With r²SCAN+rVV10, we obtain for LaVNiP₂ (100) (space group I-4m2) (3.8 Å thin film) a largest on-site spin moment of 1.918 Bohr magnetons.
With DFT (PBEsol), we obtain for KLiMnCl₆ (space group P312) a largest on-site spin moment of 2.762 Bohr magnetons.
Calculations on CoCuC8N12 (space group Cmmm) with LDA+U (remark: not the ground state; doubtful) yield a largest on-site spin moment of 2.395 Bohr magnetons.
Calculations on a mercury-on-lithium substitution (Hg_Li) in Li₂Cu₂TeO₆ (space group C2/m) (on 1 of 8 sublattice sites) with DFT (PBEsol) (remark: doubtful) yield a largest on-site spin moment of 0.513 Bohr magnetons.
Calculations on monoclinic TbHO₂ (010) (7.3 Å thin film) with DFT (PBEsol) yield a largest on-site spin moment of 5.836 Bohr magnetons.
With r2SCAN meta-GGA, we obtain for Sc₁₂TiCu₁₃O₂₆ (space group R-3) a largest on-site spin moment of 0.701 Bohr magnetons.
Calculations on double perovskite La₂MnNiO₆ (space group P2₁/c) with r²SCAN+rVV10 yield a largest on-site spin moment of 2.760 Bohr magnetons. When La2MnNiO6 (double perovskite) is measured, the ordered moment is 3 μB (ceramic, for Mn, neutron diffraction).
Calculations on FeTeO₃F (001) (space group P2₁/c) (12.3 Å thin film) with HSE12s (remark: not the ground state) yield a largest on-site spin moment of 4.205 Bohr magnetons.
With AM05, we obtain for CoSO4 (space group Pnma) (remark: not the ground state) a largest on-site spin moment of 2.580 Bohr magnetons. In the lab, it shows an ordered moment of 3.2 μB (β, powder, for Co, non-collinear antiferromagnetic state, low temperature, neutron diffraction).
With r2SCAN meta-GGA, we obtain for a chlorine-on-oxygen substitution (Cl_O) (site 2 of 3) in La₂WO₆ (space group P2₁/c) (Cl doping level: 8.33%) (remark: doubtful: two programs disagree under PBEsol) a largest on-site spin moment of 0.351 Bohr magnetons.
With r²SCAN+rVV10, we obtain for CdRhF₆ (space group R-3) a largest on-site spin moment of 0.643 Bohr magnetons.
Calculations on BaSrCrO₄ (010) (space group P2₁/m) (14.4 Å thin film) with DFT (PBEsol) yield a largest on-site spin moment of 1.471 Bohr magnetons.